Simulation summary

Crystal & Symmetry & Case & Theory & Remark & IP [eV] \\
\hline
Ca3S2Se & P-6m2 & (11-20) surface, 4.0 Å film & GGA-PBEsol & - & 5.22 \\
HgInAlO4 & R3m & (11-20) surface, 8.4 Å film & GGA-PBE & - & 6.29 \\
Pb$_3$S$_2$Se & I4/mmm & (110) facet, d$_{slab}$ = 11.9 Å & LAK & - & 4.46 \\
HfZrO4 & Pc & (010) surface, 10.1 Å film & HSE06@PBE & - & 8.21 \\
CdI2-type manganese iodide & - & 2D form, layer count 1 & LDA & not the ground state & 5.50 \\
InAlAsSb & R3m & (11$\bar{2}$0) facet, d$_{slab}$ = 8.7 Å & GGA-PBE & - & 4.89 \\
MgCdZn$_3$Se$_5$ & Imm2 & (100) facet, d$_{slab}$ = 6.1 Å & GGA-PBEsol & - & 5.59 \\
ZnHgTe$_2$ & R3m & (11$\bar{2}$0) facet, d$_{slab}$ = 11.3 Å & PBE+D3(BJ) & - & 5.02 \\